Simulation summary

When the iron aluminum silicide Fe5Al4Si [P4/mmm] is calculated with r²SCAN, the shear modulus G is 100 GPa and the E-modulus is 249 GPa.

We ran r²SCAN on In3AlP4 [I-42m] and found that its shear modulus G is 38 GPa and its E-modulus is 97 GPa.

We ran r2SCAN+U on forsterite (dimagnesium silicate) [Pnma] and found that its shear modulus G is 84 GPa and its E-modulus is 208 GPa. In experiments on it, the shear modulus is 81 GPa (olivine, 298 K) and the Young's modulus is 201 GPa (orthorhombic, 293 K, polycrystal average from single-crystal data).

We ran r2SCAN+rVV10 on the silver palladium selenide AgPd2Se3 [P-3m1] and found that its shear modulus G is 21 GPa and its E-modulus is 58 GPa.